## Co6ZrSiGe5 (P6mm), +1.5% biaxial strain parallel to (0001)
GGA-PBEsol results
theoretical band gap: 0.00 eV

## ZrHf2TiSi4 (Pmm2), at the lattice parameters of ZrNb2TiSi4
GGA-PBE results
theoretical band gap: 0.00 eV